PBEsol gives the (010) surface of NbW4Mo [Amm2] (4.7 Å film) a surface energy per unit area of 3.82 J m⁻². AM05 predicts that a (110)-oriented tetragonal Sr2Ca surface [I4/mmm] (14.5 Å film) (remark: doubtful: it includes the strain energy of another functional's geometry) has a surface energy per unit area of 0.56 J m⁻². PBEsol predicts that a (100)-oriented tetragonal YTi2Ga2 surface [I4/mmm] (8.0 Å film) has a surface energy per unit area of 1.78 J m⁻². PBEsol gives a (100)-oriented tetragonal MoPtNi2 surface [I4/mmm] (5.6 Å film) a surface energy per unit area of 2.78 J m⁻².